Formula & Symmetry & Theory & Real part ε$_1$ of the complex permittivity for 633 nm light & Imaginary part of the dielectric function at 633 nm \\
\hline
tetragonal Ba$_2$Au$_7$Bi & #115 & r²SCAN & -6.6 & 14 \\
Sr5Zn5Ga2 & C2/m & r²SCAN & -7.7 & 9.5 \\
rhombohedral Ca$_3$Pd$_7$B$_2$ & #166 & r²SCAN & -3.9 & 18 \\
monoclinic Sr$_2$Ca$_2$Ni$_3$C$_5$ & #12 & r²SCAN & 4.3 & 8.5 \\
Y2MgZn3Ga4 & P-4m2 & r²SCAN & -3.4 & 27 \\
rhombohedral Mg$_2$Pd$_3$Sn & #166 & r²SCAN & -11 & 17 \\
monoclinic Mg$_2$Sb & #12 & r²SCAN & 3.5 & 14 \\
Y2ScZnO & P4/mmm & r²SCAN & 2.2 & 22 \\
NiV2Se4S2 & C2/m & r²SCAN+rVV10 & 10 & 14 \\
tetragonal Hf$_2$NiRu & #123 & r²SCAN & 3.6 & 17 \\
orthorhombic Ag$_4$Zn$_8$Ge & #25 & r²SCAN & -20 & 20 \\
tetragonal MgCoPd$_6$ & #123 & r²SCAN & -11 & 19 \\
cubic Ba$_3$SrPd & #221 & r²SCAN & -8.3 & 8.8 \\
cubic Mg$_3$Ir$_2$Ga & #227 & r²SCAN & -0.99 & 22 \\
cubic TaNbWRu & #216 & r²SCAN & -11 & 49 \\
LaAuSi & P-6m2 & r²SCAN & 2.1 & 8.9 \\
Sr2Rh2Zn15 & R-3m & r²SCAN & -12 & 20 \\
monoclinic Ca$_2$LaNi$_4$In$_2$ & #12 & r²SCAN & -4.2 & 17 \\
monoclinic Y$_3$Zr$_2$TaN$_6$ & #12 & r²SCAN & -7.5 & 2.3 \\
monoclinic Cu$_2$ZnSnSe$_3$S & #8 & r²SCAN & 7.0 & 3.7 \\
La3RhIr & C2/m & r²SCAN & 3.5 & 15 \\
tetragonal Ca$_9$In$_4$N & #87 & r²SCAN & -5.2 & 8.8 \\
Y3NiAl5 & P-62m & r²SCAN & -0.44 & 24 \\
hexagonal ScV$_6$Ge$_6$ & #191 & r²SCAN & 1.7 & 18 \\
trigonal La$_2$Rh$_3$PtIn$_2$ & #156 & r²SCAN & -0.89 & 19 \\
ScNi2Sn & P63/mmc & r²SCAN & 0.81 & 14 \\
rhombohedral Sc$_3$C$_2$ & #167 & r²SCAN & 4.2 & 13 \\
B2 Ca1 Ir1 Ru1 & I$\bar{4}$m2 & r²SCAN & 7.7 & 9.1 \\
orthorhombic ZrTiZnN & #63 & r²SCAN & 1.7 & 24 \\
Mn2Pd4GaSb & R-3m & r²SCAN & -2.9 & 9.4 \\
NaPd4As3 & Imm2 & r²SCAN & -1.9 & 18 \\
tetragonal Hf$_2$FeGa & #123 & r²SCAN & 12 & 22 \\